Compound & System & Method & Remark & Result \\
\hline
Si0.5Ge0.5(100)-(2×1), with one H on each dimer atom & etch step (*Ge)2(*SiH)GeH + HF(g) → (*Ge)2GeHF + *SiH2 (HF breaking the Ge-Si dimer bond), 1.22 nm² cell & r2SCAN+rVV10 & one random arrangement of the alloy & equilibrium length of the newly formed Ge-F bond in the optimized product structure 1.76 Å; equilibrium length of the newly formed Si-H bond in the optimized product structure 1.48 Å \\
(111)-oriented germanium in which every top surface atom carries one Cl atom & etch step (*Ge)3GeCl + HF(g) → (*Ge)2GeClF + *GeH (HF breaking the Ge-Ge back bond), simulation cell of 1.25 nm² & r2SCAN+rVV10 & - & Ge–F distance of the newly created bond at the product geometry 1.76 Å; Ge–H distance of the newly created bond at the product geometry 1.55 Å \\
H-terminated Si(100)-(2×1), one H per dimer atom & etch step (*Si)2(*SiH)GeF + HF(g) + H2O(g) → (*Si)2GeF2 + *SiH2 + H2O(g) (HF breaking the Ge-Si dimer bond, with H2O as the proton's relay; Ge in place of the reacting Si atom), surface area of 1.18 nm² per cell & r2SCAN+rVV10 & - & equilibrium length of the newly formed Ge-F bond in the optimized product structure 1.74 Å; equilibrium length of the newly formed Si-H bond in the optimized product structure 1.48 Å \\
β-Si$_{3}$N$_{4}$(0001) with surface group densities of 6.0 nm⁻² for NH$_{2}$ and 6.0 nm⁻² for NH & etch step (*N)2(*NH)GeF + HF(g) → (*N)2GeF2···*NH2 (HF adding across the Ge-N back bond (to *NH); Ge in place of the reacting Si atom), simulation cell of 1.50 nm² & r2SCAN+rVV10 & - & Ge–F distance of the newly created bond at the product geometry 1.84 Å; N–H distance of the newly created bond at the product geometry 1.04 Å \\